Calculated properties

HfZrVN3 (space group P3m1) by PET-OMat-S (machine-learned potential) -> formation energy per atom -1.52 eV atom⁻¹